Simulation summary

Formula; Space group; Case; Functional; Remark; Substitution energy [eV]
Hg4S2SeTe; Pmm2; As substituting for Se, 1 in 4; HSE; doubtful: it includes the strain energy of another functional's geometry; 1.53